Simulation summary

Crystal & Symmetry & Theory & Result \\
\hline
Sr$_{10}$CuFe$_{4}$O$_{20}$ & I4/m & r2SCAN+U & Bader partial charge averaged over Sr sites 1.60 e; Bader partial charge averaged over Cu sites 1.31 e; Bader partial charge averaged over Fe sites 1.94 e; Bader partial charge averaged over O sites -1.25 e \\
Nb$_{5}$AlAs$_{2}$ & I4/mcm & r2SCAN meta-GGA & imaginary part of the interband dielectric function at 0.5 eV 69; imaginary part of the interband dielectric function at 0.75 eV 54; imaginary part of the interband dielectric function at 1 eV 44; imaginary part of the interband dielectric function at 1.25 eV 36; imaginary part of the interband dielectric function at 1.5 eV 35; imaginary part of the interband dielectric function at 2 eV 25 \\
Rb3La2InO6 & C2/m & r2SCAN meta-GGA & hull distance 52 meV atom⁻¹; atomisation energy per atom 4.87 eV per atom; volumetric mass density 5.63 g/cm^3 \\
RbPbCoCl$_{5}$ & C2/c & r2SCAN+U+rVV10 & magnetic moment per atom 0.00 μB/atom \\
SrInAs & P3m1 & r2SCAN+rVV10 & CBM effective mass 0.31 mₑ \\
ScTi3Rh12 & P4/mmm & r2SCAN meta-GGA & Sc 3d orbital occupancy per atom 1.8; DOS-weighted average of E − E$_{F}$ over occupied Sc 3d states -2.49 eV; Ti 3d orbital occupancy per atom 2.7; DOS-weighted average of E − E$_{F}$ over occupied Ti 3d states -2.44 eV; Rh 4d orbital occupancy per atom 8.2; DOS-weighted average of E − E$_{F}$ over occupied Rh 4d states -2.77 eV \\
BaAuZnGe$_{2}$ & I-4m2 & r2SCAN meta-GGA & Ba 5p orbital occupancy per atom 6.0; DOS-weighted average of E − E$_{F}$ over occupied Ba 5p states -13.43 eV; Au 5d orbital occupancy per atom 9.7; DOS-weighted average of E − E$_{F}$ over occupied Au 5d states -4.85 eV; Zn 3d orbital occupancy per atom 10; DOS-weighted average of E − E$_{F}$ over occupied Zn 3d states -7.51 eV \\
Tl$_{4}$VF$_{7}$ & C2/m & r2SCAN+U & hull distance 17 meV atom⁻¹; volumetric mass density 7.14 g/cm^3; DFT+SOC formation energy -2.296 eV per atom \\
FeUI$_{6}$ & C2/m & HSE06 hybrid DFT & largest sphere-integrated Fe moment magnitude 3.67 μ_B; largest sphere-integrated U moment magnitude 2.04 μ_B \\
CsS3 & P-1 & HSE06 hybrid DFT & computed electronic band gap 2.51 eV \\
VNi$_{9}$Sn$_{2}$ & P4/mmm & r2SCAN meta-GGA & Bader partial charge averaged over V sites 1.16 e; Bader partial charge averaged over Ni sites -0.25 e; Bader partial charge averaged over Sn sites 0.55 e \\
BaMg$_{3}$Pt$_{2}$ & C2/m & r2SCAN meta-GGA & computed electronic band gap 0.00 eV \\
chalcopyrite CdSiSb$_{2}$ & - & r2SCAN+rVV10 & G 25.8 GPa; Young modulus 66.7 GPa; negative ratio of transverse to axial strain 0.29; volumetric mass density 5.33 g/cm^3; bulk modulus 53.5 GPa; universal anisotropy factor A$_{U}$ 0.67 \\
NiCu$_{2}$Au$_{4}$ & I4/mmm & r2SCAN meta-GGA & computed electronic band gap 0.00 eV \\
YNi$_{4}$Rh$_{2}$ & I4/mmm & r2SCAN meta-GGA & atomic volume 13.7 Å3/atom \\
Ba$_{3}$PbRhO$_{6}$ & R-3c & r2SCAN meta-GGA & atomic volume 16.6 Å3/atom \\
ordered Hf$_{0.5}$Zr$_{1.5}$CS & P3m1 & r2SCAN meta-GGA & Bader partial charge averaged over Hf sites 1.89 e; Bader partial charge averaged over Zr sites 1.80 e; Bader partial charge averaged over C sites -2.23 e; Bader partial charge averaged over S sites -1.42 e \\
Sc$_{3}$Zr$_{3}$TiN$_{8}$ & R-3m & r2SCAN meta-GGA & bare plasma frequency ω$_{pl}$ 3.68 eV; root mean square (RMS) electron velocity on the Fermi surface 7.19 ×10⁵ m/s; figure of merit ρ$_{0λ}$ 26.0 ×10⁻¹⁶ Ω m²; lowest Drude plasma frequency 3.68 eV; maximum Drude plasma frequency 3.70 eV; ρ × λ (best axis) 25.6 ×10⁻¹⁶ Ω m² \\
Rb2NpPu2S6 & C2/m & r2SCAN+rVV10 shifted to the HSE06 gap & refractive index n (λ → ∞) 2.30; electronic part of the relative permittivity (ε$_{el}$) 5.29; index of refraction at 589 nm 2.93; static electronic birefringence 0.440; Δn at 589 nm 1.205; direct absorption onset at α = 1 μm⁻¹ 1.96 eV \\
TiVFeRu & P4mm & r2SCAN meta-GGA & Ru 4d orbital occupancy per atom 7.4; DOS-weighted average of E − E$_{F}$ over occupied Ru 4d states -3.26 eV \\
NbNiRhPt & I-4m2 & r2SCAN meta-GGA & reflectivity at 450 nm 58 %; reflectivity at 550 nm 59 %; reflectivity at 633 nm 55 %; reflectivity at 650 nm 55 % \\
Na2AgYCl6 & R3 & r2SCAN+rVV10 & shortest Y–Cl bond length 2.62 angstrom; shortest Ag–Cl bond length 2.67 angstrom; shortest Na–Cl bond length 2.72 angstrom \\
YNi$_{4}$Sn & Cmmm & r2SCAN meta-GGA & imaginary part of the interband dielectric function at 0.5 eV 100; imaginary part of the interband dielectric function at 0.75 eV 49; imaginary part of the interband dielectric function at 1 eV 38; imaginary part of the interband dielectric function at 1.25 eV 30; imaginary part of the interband dielectric function at 1.5 eV 23; imaginary part of the interband dielectric function at 2 eV 15 \\
Nb$_{2}$PtSe$_{4}$S$_{2}$ & C2/m & r2SCAN+rVV10 & S quadrupolar coupling magnitude 1.93 MHz; highest S NQR frequency 1.10 MHz \\